Simulation summary

interstitial Zn near the a-SiO2/a-InGaZnO4 interface (model 2), z = 0.7 Å into a-SiO2 (z = 0 at interface 1), nearest bonded atoms 4 O at q = +2 and 4 O at q = 0 | HISS (remark: one site in one model; includes a wider rearrangement of the stack; the same calculation in HSE06 missed its lab check) | Fermi level above the amorphous InGaZnO4 VBM at which charge states +2 and 0 have equal formation energy: 3.28 eV